Calculated properties

monoclinic HfO2 (space group P21/c), Ca on Hf's site next to F on O's site, charge -1, on the O site with 3 Hf at 2.04 to 2.14 Å, atom: Ca with 6 O at 2.19 to 2.38 Å and 1 F at 2.24 Å, part of the defect; r2SCAN; ground-state Bader charge of Ca 1.57 e